When the gas-phase reaction Si(NMe2)4 + HF → SiF(NMe2)3 + HNMe2 is calculated with PBE0-D3(BJ) (remark: not checked against measurements), the ΔH_rxn at 298 K is -86.7 kJ/mol and the entropy of reaction, ΔS_rxn (T = 298 K, P = 1 bar) is 54 J/(mol K).
When gas-phase HCl activation by IrCl(CO)₂ through oxidative addition to yield IrHCl₂(CO)₂ is calculated with CCSD(T)//ωB97X-D3(BJ) (remark: the same calculation in ωB97M-V missed its lab check on transition metals' reaction enthalpies), the ΔrH(298 K) is -87.6 kJ/mol.
We ran CCSD(T)//PBE0-D3(BJ) on the gas-phase reaction Mg(OtBu)2 + NH3 → Mg(NH2)(OtBu) + tBuOH (remark: not checked against measurements) and found that its ΔH_rxn at 298 K is 63.6 kJ/mol.
We ran PBE0-D3(BJ)//ωB97X-D3(BJ) on the gas-phase silylation reaction MoOCl₄ + SiHCl₃ → MoO(SiCl₃)Cl₃ + HCl (remark: not checked against measurements) and found that its ΔrH(298 K) is 31.6 kJ/mol.